DFT results

## Pb6SiO8 in P6_3mc
HSE results
calculated Eg (direct): 3.36 eV
calculated energy gap including spin-orbit interaction: 3.23 eV

## Ti5C3As2 in R-3m, (0001) surface plane
learned potential, on a structure that it relaxed and DFT didn't results
CO adsorption energy E_ads by machine-learned force field (MLFF-optimised geometry, not re-optimised with DFT): -1.31 eV

## ordered PbZr0.625Ti0.375O3 in Pm
HSE06 with spin-orbit coupling results
HSE06 lowest direct band gap minus fundamental band gap, both including spin–orbit coupling: 0.00 eV

## SrPd2Pt3 in P6/mmm
r²SCAN results
shear modulus G: 71 GPa
elastic modulus (E): 184 GPa

## Te2SeO7 in Pmn2_1
r²SCAN+D4 results
magnetization M: 0.00 μB per atom

## Ta3GaSi in Cmmm
r²SCAN results
remark: −2.25 eV on another face
OH adsorption energy (r2SCAN): -2.045 eV

## SrYPd2 in P21/m, (100) surface
r²SCAN+rVV10 results
E_vac − EF: 2.62 eV

## RbGdPdO3 in C2/m
r²SCAN+rVV10 results
E_form: -2.20 eV atom⁻¹

## Bi11In20RuSe48 in P1
r²SCAN+rVV10 results
calculated Eg: 0.26 eV

## BaSnF6 in R-3
r²SCAN results
crystal elongation from the Wulff construction: 1.49
flatness of the equilibrium crystal habit: 1
fractional area of the dominant set of symmetry-equivalent faces on the Wulff polyhedron: 68 %
area-weighted mean surface energy from the Wulff construction: 0.33 J/m²
ΔEf (5 nm particle): -3.329 eV atom⁻¹
degree of sphericity of the equilibrium crystal habit: 0.89

## Mn2Ga3 in P4/m, (121) surface plane
r²SCAN results
remark: on (121), next to Ga and Mn
Ea(N2(g) dissociative adsorption, r2SCAN): 2.55 eV
final-state energy for N2 dissociation onto adjacent sites (r2SCAN): 0.82 eV
r2SCAN saddle-point energy for N2 dissociation: 2.550 eV

## Ca3SnSe4 in Pm-3m
HSE results
calculated Eg (direct): 0.32 eV

## Li2Fe2W3O12 in Pbcn, (100) surface plane
r²SCAN results
H2O adsorption energy (ΔE_ads) at a cationic metal or metalloid center: -0.63 eV
CO adsorption energy (ΔE_ads) at a cationic metal or metalloid center: -0.21 eV
E_ads(CO) − E_ads(H2O) on a metal or metalloid ion: 0.42 eV

## Ta3O6N in Cm
HSE results
magnetization M: 0.00 μB per atom

## NaCl-type thulium phosphide
r²SCAN results
shear modulus G: 71 GPa
elastic modulus (E): 170 GPa

## silver metagermanate in P2_12_12_1
an optimally tuned hybrid (PBE-based, with a spin-orbit correction) results
calculated band gap indirectness (E_dir − Eg) from the optimally tuned hybrid: 0.00 eV